DFT results

- Mg3CuAl3Ge2 [P31m], Bi substituting for Ge, 1 in 6: optB86b-vdW (remark: doubtful: it includes the strain energy of another functional's geometry) substitution energy 0.96 eV
- In4Al2P3As3 [P3m1], Pb substituting for Al (site 1 of 2), 1 in 8: r2SCAN+rVV10 substitution energy 1.92 eV
- ZnSbI [C2/c], In<sub>Zn</sub>, 1/10 substitution: PET-MAD-S 1.6+D3(BJ) (machine-learned potential) substitution energy 0.61 eV
- Sc4Rh7Ge6 [Im-3m], Si substituting for Ge, 1 in 12: PBEsol substitution energy -0.42 eV
- Pd<sub>3</sub>Ni [I4/mmm], Co<sub>Ni</sub>, 1/8 substitution: PET-OMat-S (machine-learned potential) substitution energy 0.00 eV
- delafossite silver aluminate [R-3m], Ga<sub>Al</sub>, 1/7 substitution: SevenNet-0 (machine-learned potential) substitution energy 2.91 eV
- Tl<sub>2</sub>HSI [P4mm], As<sub>S</sub>, 1/6 substitution: PBEsol (remark: doubtful) substitution energy 1.82 eV
- Cd<sub>2</sub>Ge<sub>2</sub>P<sub>3</sub>As [C2], Te<sub>As</sub>, 1/4 substitution: r2SCAN (remark: doubtful) substitution energy 0.93 eV